Q: What does HSE06 on r²SCAN geometries give for an O atom (bonded to 1 In, 1 Ga and 2 Zn at 1.86 to 2.26 Å) in amorphous indium gallium zinc oxide with an atomic ratio of In:Ga:Zn = 1:1:2 (defect-free, quenched sample 2) (remark: such values missed their lab check; a learned potential made the glass)?
A: The ¹⁷O quadrupole coupling C_Q (eQV_zz/h) is -3.58 MHz.